With r2SCAN meta-GGA, we obtain for ZnInAlO4 (Imma) (-1.5% uniaxial strain along [010]) a mean electron effective mass of 0.28 m_e.
Calculations on Sn3PO4F3 (R3) (under biaxial strain of +0.5% in the (0001) plane) with DFT (PBE) yield a mean electron effective mass of 0.87 m_e.
With r2SCAN meta-GGA, we obtain for Cd2HfO4 (Pbam) a mean electron effective mass of 0.27 m_e.
With PBE+D3(BJ), we obtain for ordered Hf0.5Zr0.5S2 (P2/m) (under biaxial strain of -1% in the (100) plane) (remark: doubtful) a mean electron effective mass of 0.50 m_e.
Calculations on TeSe2 (P4_32_12) (under biaxial strain of -1% in the (110) plane) with DFT (PBE) yield a mean electron effective mass of 0.22 m_e.
Calculations on beta-NaS (P6_3/mmc) (ε_biax = +3% in the (11-20) plane, all other strains zero) with DFT (PBEsol) yield a mean electron effective mass of 0.45 m_e.
With GFN1-xTB (tight binding), we obtain for brookite TiO2 (Pbca) (+3% uniaxial strain along [010], other dimensions held) (remark: doubtful) a mean electron effective mass of 2.95 m_e. When unstrained TiO2 (anatase, I41/amd) is measured, the electron mass is 1 m_e (approximate).
Calculations on RbGaO2 (Fd-3m) (-2% biaxial strain in the (001) plane) with DFT (PBEsol) yield a mean electron effective mass of 0.31 m_e.